| Crystal | Space group | Case | Theory | Average volume per atom [Å³ per atom] |
|---|---|---|---|---|
| CGe₃Si₆ | Cm, no. 8 | +1.5% uniaxial strain parallel to [001] | HSE06 hybrid DFT | 18.9 |
| O₂P₃S₃ | I4/mmm, no. 139 | - | r²SCAN+D3(BJ) | 14.1 |